Q: What does rev-vdW-DF2 give for atomic I adsorbed on Ir(111) precovered with 11.6 F per nm² (1.03 nm² cell)?
A: The shortest adsorbate-to-substrate I–Ir bond distance is 2.68 Å.